Computed values

r²SCAN run on trigonal RuGe8Te2 (space group #164) finished: mean atomic volume = 24 Å3/atom
r²SCAN+rVV10 run on rhombohedral Co2Ni5Ga4Sb4 (space group #166) finished: magnetic moment per atom = 0.0 μB per atom
r²SCAN+rVV10 run on hexagonal LiBa2BiTe(10-11) surface (space group #194) (remark: may be polar) finished: γ_surf = 0.7 J/m^2
r²SCAN+rVV10 run on Na8(O2)(OH)6 (space group P-1) finished: mean atomic volume = 11 Å3/atom
r²SCAN run on monoclinic CuP15(011) surface (space group #4) finished: γ_surf = 0.1 J/m^2
the study of doping limits (r²SCAN+rVV10, against HSE06's band edges) run on monoclinic KMg2Al2SbTe4 (space group #5) finished: EF − EV at the p-type doping limit = 1.09 eV, EC − EF at the n-type doping limit = 0.80 eV, minimum of the electron and hole doping limits = 0.80 eV
HSE run on YAgGe2Se4 (space group Fmm2) finished: computed VBM–CBM gap = 1.1 eV
r²SCAN run on cubic TaPt3 (space group #221) finished: G = 67 GPa, Young's modulus of elasticity = 187 GPa
r²SCAN run on Ag2GeS3 (space group Cmc21) finished: K0 = 56 GPa
r²SCAN run on YScSe3 (space group R3c), (11-20) surface finished: γ_surf = 0.7 J/m^2
DD-r²SCANH with spin-orbit coupling run on tetragonal NaCuO (space group #139) finished: DD-r2SCANH minimum direct gap minus fundamental gap = 0.18 eV
r²SCAN run on CaIrO3 (space group Cmcm), (130) surface (remark: on (130), next to Ir and O) finished: dissociation barrier of adsorbed H2 (r2SCAN) = 0.26 eV, r2SCAN dissociative adsorption energy of H2 (adjacent fragments) = -1.93 eV, transition-state energy ETS for dissociative adsorption of H2 (r²SCAN) = -0.40 eV